Calculated properties

Compound, Case, Theory, Remark, Result
CCCCC(ads) → CCCC(ads) + C(ads) on mixed-terminated (Al/Sc) Al3Sc(111), -, harmonic transition-state theory on optB88-vdW//rev-vdW-DF2, the same calculation in rev-vdW-DF2 missed its lab check on barriers, log10 kf(200 °C) in s⁻¹ -1.2; log10 kf(300 °C) in s⁻¹ 1.3; log10 kf(400 °C) in s⁻¹ 3.1
"MoF6 adsorbed on hydroxylated monoclinic HfO2(-111), with 2.3 terminal OH, 2.3 bridging OH and 2.3 H2O per nm²", "coverage 0.76 per nm², intact", r2SCAN+rVV10, a bond of the surface opens, "q_ads (Bader, net) -0.67 e; vacuum level shift upon adsorption 0.60 eV"
gaseous WOBr3⁻, "triplet, anion of: tribromooxotungsten", ωB97X-D3(BJ), -, W–O distance 1.697 Å; distance between the central W atom and a coordinating Br atom 2.495 Å; min ∠Br-W-Br 104 degrees; maximum Br-W-Br angle 105 degrees; bromine–tungsten–oxygen angle 114 degrees
"amorphous Si2N2O functionalized with NH2 at 1.7/nm², OH at 3.4/nm² and NH at 3.4/nm²", "reaction O-H* + MoCl5 → O-MoCl4* + HCl, 1.18 nm² periodic slab model", HSE06-D3(BJ)//r2SCAN+rVV10, r2SCAN+rVV10 missed its lab check on barriers; includes a surface proton's move; its edge-sharing tetrahedra may be unusually reactive; one patch of a glass that a learned potential made; the products lie above the transition state; the saddle may be that of another motion; the slab has a lower form, ΔE‡ (from the adsorbed state) 0.60 eV